Task: estimate the LDA result for monoclinic AuAgSe$_4$ in P2/c, monoclinic (remark: doubtful: it includes the strain energy of another functional's geometry).
Answer: formation energy 0.0 eV/atom

Task: estimate the r²SCAN result for PdGa2F6 in Fm-3m.
Answer: formation energy -1.5 eV/atom

Q: What does rev-vdW-DF2 give for TiTaSb in I4/mmm?
A: The formation energy is -0.3 eV/atom.

Q: What does HSE06 give for WVN in P3m1?
A: The formation energy is -0.4 eV/atom.